Computed values

Ti2Fe7 in Fmmm; LDA (remark: doubtful: it includes the strain energy of another functional's geometry); E_f: -0.20 eV atom⁻¹
TaWN2 in Imm2; HSE; E_f: -0.67 eV atom⁻¹